Simulation summary

NaLiBa₂Sb₂ (No. 59) by DFT (PBE) => V/N 33.9 A^3/atom
BeICl (No. 137) by r2SCAN+rVV10 => density ρ 3.58 g/cm3, E_compound − E_competing phases 34 meV atom⁻¹, cohesive energy E_c 3.36 eV/atom